Computed values

We ran DFT-r2SCAN on hcp Mg [P6_3/mmc] and found that its ρ × λ parallel to the c axis is 9.580 10⁻¹⁶ Ω m². When Ag (+1.5% (001) biaxial strain, out-of-plane dimension fixed) is calculated with WC, the ρ × λ parallel to the c axis is 8.509 10⁻¹⁶ Ω m². When tetragonal cobalt nickel silicide CoNiSi4 [P4/mmm] is calculated with DFT-PBEsol, the ρ × λ parallel to the c axis is 16.30 10⁻¹⁶ Ω m². We ran DFT-r2SCAN on rhombohedral yttrium boride Y2B [R-3m] and found that its ρ × λ parallel to the c axis is 18.75 10⁻¹⁶ Ω m².